Computed values

Formula; Case; Functional; Remark; Result
amorphous HfO2 with 6.7 OH per nm²; "surface Hf atom (bonded to 6 O, and to O of the adsorbate; 3.1 Å below the adsorbate-free surface's top heavy atom; one of 2 alike) beside adsorbed atomic O, coverage 0.84 per nm²"; r2SCAN on r2SCAN+rVV10 geometries; "one small patch, and a learned potential made the glass; a bond of the surface opens"; "Hf Bader charge (ground state) 2.64 e; Bader atomic charge q(Hf) in the core-hole final state, hole charge counted 2.78 e; highest minus lowest initial-state Hf 4f7/2 core-level shift (CLS) among like atoms 0.12 eV"
α-cristobalite SiO2(101) surface with 4.9 single silanol groups per nm²; "Hf atom (in Cl3H2Hf2O3; bonded to 3 O, and to 2 O of the surface) of the adsorbed product of the step Hf-O-H* + HfCl4 → Hf-O-HfCl3* + HCl (earlier: HfCl4 binds at O-H and loses Cl as HCl, then H2O replaces the grafted group's Cl with OH, releasing HCl (three times)), surface coverage 0.61 nm⁻²"; r2SCAN on r2SCAN+rVV10 geometries; the product may have lower forms; "Hf Bader charge (ground state) 2.62 e; Bader atomic charge q(Hf) in the core-hole final state, hole charge counted 2.79 e; Bader electrons gained by the adsorbate upon core-hole creation (overestimates the charge transfer) 0.32"